Computed values

wurtzite AlN [P63mc], Ca on Al's site next to S on N's site, in its lowest form at each charge | HSE06 hybrid DFT (remark: the pair may not be bound; not checked against measurements) | relaxation volume of the defect with charge +2, electron chemical potential at the VBM: 24.3 Å³ | Ω_rel for q = +2 with EF at the conduction-band minimum: 38.3 Å³ | gradient of formation energy against tensile biaxial strain, (001) plane, charge +2, p-type limit (EF at VBM): -336 meV/% | dE_f/dε for uniaxial stress ∥ [100] (ε > 0 in tension, q = +2, EF = E_VBM, min. over orientations): -120 meV/% | maximum strain derivative of the defect formation energy over orientations, uniaxial tension along [100], charge state +2, Fermi level at the VBM: -119 meV/%
4H-silicon carbide [P63mc, #186], pair made of a substitutional magnesium impurity at the silicon site and a substitutional phosphorus impurity at the carbon site, most favourable atomic arrangement for each defect charge | r2SCAN meta-GGA (remark: not checked against measurements) | relaxation volume in charge state 0: 17.7 Å³ | biaxial strain coefficient of the formation energy, (001) plane, tensile strain positive, charge state q = 0: -533 meV/% | strain derivative of the defect formation energy for uniaxial stress along [100] (tensile strain positive), charge state 0, minimum over defect orientations: -245 meV/% | strain derivative of the defect formation energy for uniaxial stress along [100] (tensile strain positive), charge state 0, maximum over defect orientations: -197 meV/%
alpha-Al2O3 [R-3c], C on Al's site next to Y on Al's site, in its lowest form at each charge | HSE06 hybrid DFT (remark: not checked against measurements) | relaxation volume in charge state 0: 13.7 Å³
hafnium oxide (HfO2) [Pca21, #29], pair made of a substitutional magnesium impurity at the hafnium site and a substitutional magnesium impurity at the hafnium site, most favourable atomic arrangement for each defect charge | r2SCAN meta-GGA (remark: not checked against measurements) | relaxation volume of the defect with charge -2, electron chemical potential at the VBM: 4.5 Å³ | Ω_rel for q = -2 with EF at the conduction-band minimum: 0.9 Å³ | gradient of formation energy against tensile biaxial strain, (001) plane, charge -2, p-type limit (EF at VBM): 16 meV/% | formation energy change per unit tensile strain under [100] uniaxial stress, q = -2, EF at the valence band maximum: 78 meV/%